Computed values

Task: estimate the SevenNet-0 (machine-learned potential) result for Nb$_{2}$W$_{3}$Cr$_{4}$ (P-3m1).
Answer: elastic stiffness constant C$_{44}$ 40.44 GPa, polycrystalline Poisson's ratio ν (Hill average) 0.438, longitudinal sound velocity v$_{l}$ (polycrystalline) 5.082 km s⁻¹, transverse elastic wave velocity in the polycrystal 1.687 km s⁻¹ and Debye temperature derived from elastic moduli 234.2 K

Task: estimate the SevenNet-l3i5 (machine-learned potential) result for PrSeF (P4/nmm).
Answer: elastic stiffness constant C$_{44}$ 38.06 GPa, polycrystalline Poisson's ratio ν (Hill average) 0.315, longitudinal sound velocity v$_{l}$ (polycrystalline) 4.661 km s⁻¹, transverse elastic wave velocity in the polycrystal 2.421 km s⁻¹ and Debye temperature derived from elastic moduli 295.9 K

Q: What does PET-OMAD-S (machine-learned potential) give for Nb$_{2}$BAs (P6$_{3}$/mmc)?
A: The elastic stiffness constant C$_{44}$ is 166.6 GPa, the polycrystalline Poisson's ratio ν (Hill average) is 0.242, the longitudinal sound velocity v$_{l}$ (polycrystalline) is 6.548 km s⁻¹, the transverse elastic wave velocity in the polycrystal is 3.818 km s⁻¹ and the Debye temperature derived from elastic moduli is 515.8 K.

Task: estimate the PET-OMat-S (machine-learned potential) result for Sc$_{3}$Pd$_{2}$Cu (P4/mmm).
Answer: elastic stiffness constant C$_{44}$ 43.77 GPa, polycrystalline Poisson's ratio ν (Hill average) 0.351, longitudinal sound velocity v$_{l}$ (polycrystalline) 4.762 km s⁻¹, transverse elastic wave velocity in the polycrystal 2.282 km s⁻¹ and Debye temperature derived from elastic moduli 292.0 K

Q: What does PET-OMAD-S (machine-learned potential) give for RbTlTe (R3m)?
A: The elastic stiffness constant C$_{44}$ is 9.45 GPa, the polycrystalline Poisson's ratio ν (Hill average) is 0.315, the longitudinal sound velocity v$_{l}$ (polycrystalline) is 2.100 km s⁻¹, the transverse elastic wave velocity in the polycrystal is 1.092 km s⁻¹ and the Debye temperature derived from elastic moduli is 105.1 K.

Task: estimate the MACE-MPA-0 (machine-learned potential) result for SrMgSbH (P3m1).
Answer: elastic stiffness constant C$_{44}$ 31.03 GPa, polycrystalline Poisson's ratio ν (Hill average) 0.208, longitudinal sound velocity v$_{l}$ (polycrystalline) 3.608 km s⁻¹, transverse elastic wave velocity in the polycrystal 2.190 km s⁻¹ and Debye temperature derived from elastic moduli 252.8 K

Task: estimate the PET-OMat-S (machine-learned potential) result for ordered AlAs$_{0.25}$Sb$_{0.75}$ (P3m1).
Answer: elastic stiffness constant C$_{44}$ 24.86 GPa, polycrystalline Poisson's ratio ν (Hill average) 0.260, calculated Vickers hardness (empirical relation) 4.436 GPa, longitudinal sound velocity v$_{l}$ (polycrystalline) 4.763 km s⁻¹, transverse elastic wave velocity in the polycrystal 2.713 km s⁻¹ and Debye temperature derived from elastic moduli 293.9 K

Task: estimate the SevenNet-0 (machine-learned potential) result for Mg2ScNbO6 (R3).
Answer: elastic stiffness constant C$_{44}$ 71.80 GPa, polycrystalline Poisson's ratio ν (Hill average) 0.300, longitudinal sound velocity v$_{l}$ (polycrystalline) 7.806 km s⁻¹, transverse elastic wave velocity in the polycrystal 4.176 km s⁻¹ and Debye temperature derived from elastic moduli 617.3 K

Task: estimate the DFT-PBEsol result for ordered CuS$_{0.5}$Te$_{0.5}$ (R3m).
Answer: elastic stiffness constant C$_{44}$ 1.10 GPa

Q: What does MACE-MPA-0 (machine-learned potential) give for VCrIr$_{3}$Fe$_{3}$ (P-6m2)?
A: The elastic stiffness constant C$_{44}$ is 76.11 GPa, the polycrystalline Poisson's ratio ν (Hill average) is 0.255, the longitudinal sound velocity v$_{l}$ (polycrystalline) is 4.887 km s⁻¹, the transverse elastic wave velocity in the polycrystal is 2.801 km s⁻¹ and the Debye temperature derived from elastic moduli is 394.7 K.

Task: estimate the PET-OMat-S (machine-learned potential) result for HfTaRh$_{6}$ (P4/mmm).
Answer: elastic stiffness constant C$_{44}$ 171.4 GPa, polycrystalline Poisson's ratio ν (Hill average) 0.265, longitudinal sound velocity v$_{l}$ (polycrystalline) 5.557 km s⁻¹, transverse elastic wave velocity in the polycrystal 3.143 km s⁻¹ and Debye temperature derived from elastic moduli 421.9 K

Task: estimate the PET-MAD-S 1.6 (machine-learned potential) result for Ti$_{3}$VCN$_{3}$ (P4mm).
Answer: elastic stiffness constant C$_{44}$ 121.7 GPa, polycrystalline Poisson's ratio ν (Hill average) 0.249, longitudinal sound velocity v$_{l}$ (polycrystalline) 9.219 km s⁻¹, transverse elastic wave velocity in the polycrystal 5.327 km s⁻¹ and Debye temperature derived from elastic moduli 831.4 K

Task: estimate the PET-MAD-S 1.6+D3(BJ) (machine-learned potential) result for ordered AuBr$_{0.5}$I$_{0.5}$ (P-42$_{1}$m).
Answer: elastic stiffness constant C$_{44}$ 9.45 GPa and polycrystalline Poisson's ratio ν (Hill average) 0.323

Task: estimate the DFT-PBEsol result for In$_{5}$GaP$_{4}$Sb$_{2}$ (P3m1).
Answer: elastic stiffness constant C$_{44}$ 23.06 GPa, polycrystalline Poisson's ratio ν (Hill average) 0.303, calculated Vickers hardness (empirical relation) 3.870 GPa, longitudinal sound velocity v$_{l}$ (polycrystalline) 4.213 km s⁻¹, transverse elastic wave velocity in the polycrystal 2.239 km s⁻¹ and Debye temperature derived from elastic moduli 247.2 K

Q: What does MACE-MPA-0 (machine-learned potential) give for Mo$_{4}$GaGe (P4/mmm)?
A: The elastic stiffness constant C$_{44}$ is 81.48 GPa, the polycrystalline Poisson's ratio ν (Hill average) is 0.342, the longitudinal sound velocity v$_{l}$ (polycrystalline) is 5.852 km s⁻¹, the transverse elastic wave velocity in the polycrystal is 2.867 km s⁻¹ and the Debye temperature derived from elastic moduli is 386.3 K.

Task: estimate the MACE-MPA-0 (machine-learned potential) result for SrCuSi$_{3}$ (I4mm).
Answer: elastic stiffness constant C$_{44}$ 51.38 GPa, polycrystalline Poisson's ratio ν (Hill average) 0.300, longitudinal sound velocity v$_{l}$ (polycrystalline) 5.519 km s⁻¹, transverse elastic wave velocity in the polycrystal 2.948 km s⁻¹ and Debye temperature derived from elastic moduli 372.3 K

Q: What does MACE-MPA-0 (machine-learned potential) give for Ti$_{2}$VB$_{6}$ (P6/mmm)?
A: The elastic stiffness constant C$_{44}$ is 284.6 GPa, the polycrystalline Poisson's ratio ν (Hill average) is 0.161, the longitudinal sound velocity v$_{l}$ (polycrystalline) is 11.80 km s⁻¹, the transverse elastic wave velocity in the polycrystal is 7.497 km s⁻¹ and the Debye temperature derived from elastic moduli is 1212 K.

Q: What does SevenNet-0 (machine-learned potential) give for Ca2Rh (I4/mmm) (remark: doubtful: it relaxed to a cell whose proportions differ from the given one's by over 8%)?
A: The elastic stiffness constant C$_{44}$ is 19.03 GPa, the polycrystalline Poisson's ratio ν (Hill average) is 0.290, the longitudinal sound velocity v$_{l}$ (polycrystalline) is 4.030 km s⁻¹, the transverse elastic wave velocity in the polycrystal is 2.192 km s⁻¹ and the Debye temperature derived from elastic moduli is 246.8 K.

Q: What does DFT-PBEsol give for InAl$_{2}$As$_{2}$Bi (P3m1)?
A: The elastic stiffness constant C$_{44}$ is 23.37 GPa, the polycrystalline Poisson's ratio ν (Hill average) is 0.291, the longitudinal sound velocity v$_{l}$ (polycrystalline) is 4.116 km s⁻¹, the transverse elastic wave velocity in the polycrystal is 2.235 km s⁻¹ and the Debye temperature derived from elastic moduli is 246.1 K.

Q: What does MACE-MPA-0 (machine-learned potential) give for Li$_{2}$TlBiO$_{4}$ (I-42m)?
A: The elastic stiffness constant C$_{44}$ is 23.75 GPa, the polycrystalline Poisson's ratio ν (Hill average) is 0.388, the longitudinal sound velocity v$_{l}$ (polycrystalline) is 3.052 km s⁻¹, the transverse elastic wave velocity in the polycrystal is 1.307 km s⁻¹ and the Debye temperature derived from elastic moduli is 181.9 K.

Q: What does SevenNet-l3i5 (machine-learned potential) give for LiIBr2 (No. 166)?
A: The elastic stiffness constant C$_{44}$ is 1.08 GPa and the polycrystalline Poisson's ratio ν (Hill average) is 0.371.

Q: What does PET-OMat-S (machine-learned potential) give for Fe3Si4 (I4/mmm)?
A: The elastic stiffness constant C$_{44}$ is 65.47 GPa, the polycrystalline Poisson's ratio ν (Hill average) is 0.350, the longitudinal sound velocity v$_{l}$ (polycrystalline) is 6.651 km s⁻¹, the transverse elastic wave velocity in the polycrystal is 3.198 km s⁻¹ and the Debye temperature derived from elastic moduli is 479.1 K.

Task: estimate the PET-OMat-S (machine-learned potential) result for WNb$_{2}$AlC$_{2}$ (P3m1).
Answer: elastic stiffness constant C$_{44}$ 134.5 GPa, polycrystalline Poisson's ratio ν (Hill average) 0.266, longitudinal sound velocity v$_{l}$ (polycrystalline) 6.353 km s⁻¹, transverse elastic wave velocity in the polycrystal 3.585 km s⁻¹ and Debye temperature derived from elastic moduli 500.9 K

Task: estimate the PET-OMat-S (machine-learned potential) result for ScZn2In (P4/mmm).
Answer: elastic stiffness constant C$_{44}$ 47.89 GPa, polycrystalline Poisson's ratio ν (Hill average) 0.314, longitudinal sound velocity v$_{l}$ (polycrystalline) 4.115 km s⁻¹, transverse elastic wave velocity in the polycrystal 2.143 km s⁻¹ and Debye temperature derived from elastic moduli 268.4 K

Task: estimate the PET-OMat-S (machine-learned potential) result for Pb$_{2}$CdSnTe$_{4}$ (R3m).
Answer: elastic stiffness constant C$_{44}$ 12.74 GPa, polycrystalline Poisson's ratio ν (Hill average) 0.349, longitudinal sound velocity v$_{l}$ (polycrystalline) 2.552 km s⁻¹, transverse elastic wave velocity in the polycrystal 1.228 km s⁻¹ and Debye temperature derived from elastic moduli 128.0 K

Q: What does PET-OMat-S (machine-learned potential) give for NiRhAl2 (R3m)?
A: The elastic stiffness constant C$_{44}$ is 58.24 GPa, the polycrystalline Poisson's ratio ν (Hill average) is 0.290, the longitudinal sound velocity v$_{l}$ (polycrystalline) is 5.899 km s⁻¹, the transverse elastic wave velocity in the polycrystal is 3.207 km s⁻¹ and the Debye temperature derived from elastic moduli is 443.6 K.

Task: estimate the PET-MAD-S 1.6 (machine-learned potential) result for LiTlGeF6 (P312).
Answer: elastic stiffness constant C$_{44}$ 13.38 GPa, polycrystalline Poisson's ratio ν (Hill average) 0.310, longitudinal sound velocity v$_{l}$ (polycrystalline) 3.239 km s⁻¹, transverse elastic wave velocity in the polycrystal 1.701 km s⁻¹ and Debye temperature derived from elastic moduli 227.0 K

Task: estimate the DFT-PBEsol result for LiRuF6 (P312).
Answer: elastic stiffness constant C$_{44}$ 13.60 GPa, max. atomic spin moment m$_{s}$ 1.716 Bohr magnetons, polycrystalline Poisson's ratio ν (Hill average) 0.257, longitudinal sound velocity v$_{l}$ (polycrystalline) 3.555 km s⁻¹, transverse elastic wave velocity in the polycrystal 2.033 km s⁻¹ and Debye temperature derived from elastic moduli 292.6 K

Q: What does PET-MAD-S 1.6 (machine-learned potential) give for YAgZnAl2 (I4mm)?
A: The elastic stiffness constant C$_{44}$ is 49.40 GPa, the polycrystalline Poisson's ratio ν (Hill average) is 0.315, the longitudinal sound velocity v$_{l}$ (polycrystalline) is 4.879 km s⁻¹, the transverse elastic wave velocity in the polycrystal is 2.538 km s⁻¹ and the Debye temperature derived from elastic moduli is 316.6 K.

Task: estimate the hybrid DFT (HSE06) result for ZnSnBi$_{2}$ (I-42d).
Answer: elastic stiffness constant C$_{44}$ 26.44 GPa, polycrystalline Poisson's ratio ν (Hill average) 0.281, longitudinal sound velocity v$_{l}$ (polycrystalline) 3.025 km s⁻¹, transverse elastic wave velocity in the polycrystal 1.669 km s⁻¹ and Debye temperature derived from elastic moduli 169.6 K

Task: estimate the SevenNet-0 (machine-learned potential) result for Ba$_{2}$MgS$_{2}$I$_{2}$ (I4/mmm).
Answer: elastic stiffness constant C$_{44}$ 9.67 GPa, polycrystalline Poisson's ratio ν (Hill average) 0.304, longitudinal sound velocity v$_{l}$ (polycrystalline) 3.201 km s⁻¹, transverse elastic wave velocity in the polycrystal 1.698 km s⁻¹ and Debye temperature derived from elastic moduli 175.7 K

Q: What does PET-OMat-S (machine-learned potential) give for BaScAu$_{2}$ (P4/mmm)?
A: The elastic stiffness constant C$_{44}$ is 19.85 GPa, the polycrystalline Poisson's ratio ν (Hill average) is 0.334, the longitudinal sound velocity v$_{l}$ (polycrystalline) is 3.021 km s⁻¹, the transverse elastic wave velocity in the polycrystal is 1.507 km s⁻¹ and the Debye temperature derived from elastic moduli is 171.5 K.